First-principles data

a-InGaZnO4 cooled at a rate of 3 × 10¹² K/s, O atom (bonded to 1 In and 3 Ga; 3.97 Å from the defect) at interstitial H (charge +1; as a hydroxyl; nearest metals Ga at 2.4 Å, In at 2.6 Å, Zn at 2.7 Å, Zn at 2.7 Å and Ga at 2.9 Å); r²SCAN (remark: not checked against measurements; a learned potential made the glass; without the cell's charged background, about 0.2 eV higher per unit of positive charge; with the core hole its sign may differ); initial-state chemical shift of the O 1s binding energy from its mean in the defect-free film: -0.12 eV; initial-state O 1s core-level shift (CLS) from the same atom's binding energy in the pristine structure: 0.12 eV